Simulation summary

compound & symmetry & case & functional & remark & result \\
\hline
CdMnGeO₅ & C2/c & - & PBE+U & - & a 6.703 Å; lattice parameter b 8.794 Å; lattice parameter c 7.168 Å; angle between the a and c axes of the conventional cell 115.0 deg \\
ordered HfSe₁.₇₅Te₀.₂₅ & Pm & +3% biaxial strain in the (001) plane & PBE+D3(BJ) & - & longest Se bond length in the first coordination shell 2.698 Å; strain along the (001) plane normal -1.383 % \\
Bi₃Te₂Se & P3m1 & - & PBE+D3(BJ) & doubtful: the gap is so narrow that the bands may be crossed or inverted & calculated E_g (direct) 0.077 eV \\
Pb₂CGe & R3m & - & PW91 & - & N(E_F) 0.274 states/eV per atom; average v_F 7.648 10⁵ m/s \\
ZrPtS₄ & P2/m & +3% uniaxial strain along [010] & DFT-LDA & - & directional harmonic mean hole mass ⟨1/m_h*⟩⁻¹ 0.463 mₑ \\
Sc₂InAlN₄ & P4/mmm & -1% uniaxial strain along [001] & DFT (PBEsol) & - & E_strained − E_unstrained 1.039 meV per atom; σ_uniaxial (tensile > 0) -2.928 GPa \\
WMoN2 & P63/mmc & +1% uniaxial strain along [1-100] & DFT-LDA & doubtful & E_strained − E_unstrained 1.512 meV per atom \\
tetragonal WSi2 & I4/mmm & -2% uniaxial strain along [100] & rev-vdW-DF2 & - & electronic DOS in a window of about ±0.2 eV centered on the Fermi energy 0.109 states/eV per atom; E_strained − E_unstrained 6.768 meV per atom; σ_uniaxial (tensile > 0) -8.006 GPa \\